{"compound": "PbCdS2", "space_group": "R-3m", "system": "(10-10) surface, 4.6 Å film", "method": "GGA-PBEsol", "electron affinity [eV]": 3.85}
{"compound": "Cd₂SeTe(100)", "space_group": "#31", "system": "4.4 Å slab", "method": "GGA-PBEsol", "electron affinity [eV]": 3.51}
{"compound": "WSeS", "system": "two-dimensional crystal", "method": "HSEsol", "remark": "doubtful", "electron affinity [eV]": 3.37}
{"compound": "NbMoReS₆", "space_group": "#8", "system": "two-dimensional crystal, 2-layer", "method": "r²SCAN+D3(BJ)-ATM", "remark": "doubtful", "electron affinity [eV]": 4.66}
{"compound": "zinc-blende BP", "space_group": "F-43m", "system": "(110) surface, 11.3 Å film", "method": "GGA-PBE", "electron affinity [eV]": 5.30}
{"compound": "GeSiO₄(001)", "space_group": "#4", "system": "21.4 Å slab", "method": "PBE0@PBE", "electron affinity [eV]": 4.66}
{"compound": "AlGa5As6", "space_group": "Cm", "system": "(010) surface, 18.3 Å film", "method": "HSE06@PBE", "electron affinity [eV]": 3.89}
{"compound": "wurtzite SiC(101̄0)", "system": "hydrogen-terminated film, 16.1 Å thick", "method": "GGA-PBE", "electron affinity [eV]": 2.38}